First-principles data

SevenNet-l3i5 (machine-learned potential) run on tetragonal barium nickel palladium phosphide (BaNiPdP4) (I-4m2) (remark: without LO-TO splitting) finished: maximum zone-center phonon frequency (no LO-TO splitting) = 446 cm-1
HSE06+D3(BJ) run on monoclinic C10H4F3NO2S (P2_1/c), at 2 GPa (remark: without LO-TO splitting) finished: maximum zone-center phonon frequency (no LO-TO splitting) = 3317 cm-1
DFT-PBEsol run on monoclinic Al2Mo5 intermetallic (C2/m) (remark: without LO-TO splitting) finished: maximum zone-center phonon frequency (no LO-TO splitting) = 342 cm-1
SevenNet-l3i5 (machine-learned potential) run on monoclinic strontium gold titanium selenide (Sr2Au2TiSe5) (C2/m) (remark: without LO-TO splitting) finished: maximum zone-center phonon frequency (no LO-TO splitting) = 201 cm-1
HISS run on hexagonal lutetium polonide (P6_3/mmc) (remark: without LO-TO splitting) finished: maximum zone-center phonon frequency (no LO-TO splitting) = 121 cm-1
DFT-PBEsol run on tetragonal Fe3PtNi12 intermetallic (P4/mmm) (remark: without LO-TO splitting) finished: maximum zone-center phonon frequency (no LO-TO splitting) = 291 cm-1
PET-OMAD-S (machine-learned potential) run on tetragonal Cd4 S2 Se1 Te1 (P-4m2) (remark: without LO-TO splitting) finished: maximum zone-center phonon frequency (no LO-TO splitting) = 264 cm-1
MACE-MPA-0 (machine-learned potential) run on cubic TiNi4Au intermetallic (F-43m) (remark: without LO-TO splitting) finished: maximum zone-center phonon frequency (no LO-TO splitting) = 338 cm-1
rVV10 run on monoclinic C6H8P2O4S (P2_1/m) (remark: without LO-TO splitting) finished: maximum zone-center phonon frequency (no LO-TO splitting) = 3125 cm-1
SOGGA11 run on InAl4P4N (Imm2) (remark: without LO-TO splitting) finished: maximum zone-center phonon frequency (no LO-TO splitting) = 495 cm-1
MACE-MPA-0 (machine-learned potential) run on monoclinic Se1 Te2 Zn3 (C2/c) (remark: without LO-TO splitting) finished: maximum zone-center phonon frequency (no LO-TO splitting) = 181 cm-1
SevenNet-l3i5 (machine-learned potential) run on LaRuPtSi2 (P4/nmm) (remark: without LO-TO splitting) finished: maximum zone-center phonon frequency (no LO-TO splitting) = 336 cm-1
vdW-DF2 run on AsAt3 (R-3) (remark: without LO-TO splitting) finished: maximum zone-center phonon frequency (no LO-TO splitting) = 155 cm-1
PET-OMat-S (machine-learned potential) run on tetragonal Ti8Fe3Ag intermetallic (P4/mmm) (remark: without LO-TO splitting) finished: maximum zone-center phonon frequency (no LO-TO splitting) = 344 cm-1
DFT-PBEsol run on AgCu3Ga3 (I4mm) (remark: without LO-TO splitting) finished: maximum zone-center phonon frequency (no LO-TO splitting) = 229 cm-1
MACE-MPA-0 (machine-learned potential) run on tetragonal cesium rubidium rhenium oxide (CsRb2ReO4) (I-42m) (remark: without LO-TO splitting) finished: maximum zone-center phonon frequency (no LO-TO splitting) = 790 cm-1